formula; space group; functional; ni(900 K) [cm⁻³]
MgP2; Cmce, no. 64; HSE06 + SOC; 9.4e+15